RPBE gives N diffusion along the coincidence interface of Ru(0001) with Al-terminated α-Al2O3(0001) (matched at 3:1 surface cells, rotated by 30°, Al2O3 strained by -1.6% and -1.6%) (remark: the same calculation in r2SCAN missed its lab check; an idealized interface; some host atoms leave their sites in the lowest form; the cell's two interfaces act on each other across the thin layer) an interstitial N energy relative to the most stable N site there of 0.00 eV.